Computed values

1. dimerized silicon (100)-(2×1) with one Si–H bond per dimer atom, reaction Si-H* + BEt3 → Si-BEt2* + C2H6 (ligand exchange on a hydrogen-ended surface), simulation box cross-sectional area: 1.18 nm2: r²SCAN+rVV10 (remark: its k-points omit Γ, so the gap may be too wide) slab HOMO energy vs. vacuum before reaction -5.25 eV, lowest unoccupied eigenvalue of the slab prior to the step (E_vac = 0) -3.56 eV, vacuum-aligned highest occupied eigenvalue of the slab in the final state without any gas-phase product -4.95 eV